Computed values

[GGA-PBEsol] trigonal HfTiN₂ (P3̄m1, trigonal): ρ(300 K) = 17.5 uOhm cm
[SCAN+rVV10] tetragonal CaFe₂Si₂ (I4/mmm, tetragonal), -1% strain applied along the [100] axis: cell volume per atom = 15.2 Å3/atom